We ran LAK on CrCd₃ in Pm3̄m (remark: not the ground state) and found that its net spin moment is 1.0 μB per atom.
When Co₄Cu₅Ni in P2/m is calculated with LDA, the net spin moment is 0.7 μB per atom.
We ran PBEsol on FeGe2SeTe2 in Immm (remark: not the ground state) and found that its net spin moment is 0.6 μB per atom.
We ran r²SCAN on TiCo4Al3 in I4/mmm (at 9 GPa) and found that its net spin moment is 0.2 μB per atom.